We ran DFT-PBE on NdY (space group No. 166) (remark: not the ground state) and found that its lattice constant a is 3.614 angstrom, its c lattice constant is 17.83 angstrom, its ρ is 5.761 g/cm3, its average nearest-neighbor distance ⟨dNN⟩ is 3.614 angstrom and its shortest interatomic distance d_min is 3.614 angstrom.

When P incorporated on the Se sublattice in HfSSe (space group No. 10) (1 out of 8) is calculated with PBE+D3(BJ), the lattice constant a is 5.877 angstrom, the b is 3.639 angstrom, the c lattice constant is 6.303 angstrom, the average distance from the dopant site to its 3 nearest neighbors is 2.533 angstrom and the ΔV_atom/V_atom is -2.017 %.

We ran DFT-PBEsol on N substituting for C in CoMnCTe (space group Pmn21) (1 in 8) and found that its lattice constant a is 2.944 angstrom, its b is 6.765 angstrom, its c lattice constant is 5.450 angstrom, its average distance from the dopant site to its 5 nearest neighbors is 1.925 angstrom and its ΔV_atom/V_atom is -0.226 %.

When Se incorporated on the Bi sublattice (next to 3 Ga and 1 In) in ordered In0.5Ga0.5Bi (space group No. 160) (Se doping level: 12.5%) is calculated with DFT (LDA), the lattice constant a is 4.556 angstrom, the c lattice constant is 22.20 angstrom, the average distance from the dopant site to its 4 nearest neighbors is 2.705 angstrom and the ΔV_atom/V_atom is -1.502 %.

We ran DFT-r2SCAN on ordered Cd0.75Zn0.25Se (space group No. 7) and found that its lattice constant a is 6.964 angstrom, its b is 8.524 angstrom, its c lattice constant is 7.344 angstrom, its ρ is 5.474 g/cm3, its average nearest-neighbor distance ⟨dNN⟩ is 2.555 angstrom and its lattice angle β of the conventional cell is 90.02 degrees.

We ran DFT-PBE on InGaY2N4 (space group P-42m) and found that its lattice constant a is 5.086 angstrom and its c lattice constant is 4.962 angstrom.

When Zr incorporated on the Nb sublattice in rhombohedral KNbO3 (1 out of 7) is calculated with DFT-r2SCAN, the lattice constant a is 5.708 angstrom, the c lattice constant is 7.002 angstrom, the average distance from the dopant site to its 3 nearest neighbors is 2.052 angstrom and the ΔV_atom/V_atom is 1.192 %.

When nickeline (NiAs) (space group No. 194) is calculated with DFT-PBE, the lattice constant a is 3.656 angstrom, the c lattice constant is 5.055 angstrom, the ρ is 7.586 g/cm3, the average nearest-neighbor distance ⟨dNN⟩ is 2.460 angstrom and the shortest interatomic distance d_min is 2.460 angstrom. Experimentally, it has a = 3.62, c = 5.04 Å (NiAs type) and a density of 7.57 g/cm³ (hexagonal).